{"compound": "InGa5BAs7", "space_group": "R3m", "system": "Sn atom occupying an In lattice site, 1 out of 4", "method": "DFT (r2SCAN)", "remark": "doubtful: it includes the strain energy of another functional's geometry", "energy of substitution [eV]": 0.82}
{"compound": "Sc2Zn3In3", "space_group": "Pmmm", "method": "hybrid DFT (HSE06)", "bulk modulus B [GPa]": 73}
{"compound": "Ti4Ru(10-10)", "space_group": "R-3m", "system": "5.1 Å thin film", "method": "DFT (r2SCAN)", "γ_surf [J/m^2]": 2.47}
{"compound": "Ru3CuAl4", "space_group": "Pmmm", "system": "Zn atom occupying an Al lattice site (next to 6 Al and 8 Ru), 1 out of 16", "method": "PET-MAD-S 1.6 (machine-learned potential)", "energy of substitution [eV]": 1.63}
{"compound": "W2V2S5Te3", "space_group": "P3m1", "system": "neutral Te vacancy (site 2 of 3), 36-atom cell", "method": "rVV10", "mean radial shift ⟨Δr⟩ of the defect's first neighbours (negative if inward) [angstrom]": -0.198, "largest displacement magnitude among host-lattice atoms [angstrom]": 0.231}
{"compound": "TaCu2Al", "space_group": "P4/mmm", "system": "neutral Al on the Cu site, 32-atom supercell, elemental reference states", "method": "DFT (r2SCAN)", "defect formation energy [eV]": -0.02}
{"compound": "SnGe5Se3Te3", "space_group": "Cm", "system": "As atom occupying a Se lattice site (next to 6 Ge), 1 out of 9", "method": "hybrid DFT (HSE06)", "calculated max. energy gap near EF [eV]": 0.487, "calculated gap between the highest occupied and lowest unoccupied levels [eV]": 0.000}
{"compound": "KBa3Nb4O12", "space_group": "P4/mmm", "method": "DFT (r2SCAN)", "lattice parameter a [angstrom]": 5.763, "unit-cell parameter c [angstrom]": 8.150}
{"compound": "Hf2TiV2N5", "space_group": "R3m", "system": "H substituting for N (site 1 of 5), 1 in 20", "method": "DFT (PBEsol)", "lattice parameter a [angstrom]": 3.051, "unit-cell parameter c [angstrom]": 36.65, "mean dopant-site bond length (CN = 6) [angstrom]": 2.225, "atomic volume change ΔΩ/Ω0 [%]": 0.075}
{"compound": "Cs2MgI4(100)", "space_group": "I4/mmm", "system": "8.7 Å thin film", "method": "hybrid DFT (HSE06)", "E_vac − E_CBM [eV]": 2.23}
{"compound": "V4MoRh5", "space_group": "P4/mmm", "method": "DFT (PBEsol)", "mean density of states in a window of roughly ±0.4 eV centred on EF [states/eV per atom]": 1.001, "arithmetic mean of the Voigt and Reuss shear moduli [GPa]": 121.3, "aggregate Young's modulus Y (VRH) [GPa]": 315.9, "elastic modulus C11 [GPa]": 488.2, "elastic modulus C12 [GPa]": 121.1, "elastic modulus C13 [GPa]": 187.4}
{"compound": "ZrIrAs(11-20)", "space_group": "P-6m2", "system": "8.7 Å thin film", "method": "DFT (r2SCAN)", "mean density of states in a window of roughly ±0.2 eV centred on EF [states/eV per atom]": 0.546}
{"compound": "In3P2As", "space_group": "C2", "method": "evGW0@r2SCAN", "calculated band-gap energy [eV]": 1.02}
{"compound": "Ru4GeSi3", "space_group": "P4/mmm", "system": "(110) surface, 8.3 Å film", "method": "hybrid DFT (HSE06)", "work function φ [eV]": 4.87}
{"compound": "Cd4ZnSe3S2", "space_group": "C2", "method": "PBEsol+D3(BJ)", "electron effective mass [mₑ]": 0.08}
{"compound": "ZrTiN", "space_group": "Pmmn", "system": "P substituting for N, 1 in 8", "method": "DFT (r2SCAN)", "mean density of states in a window of roughly ±0.4 eV centred on EF [states/eV per atom]": 0.636}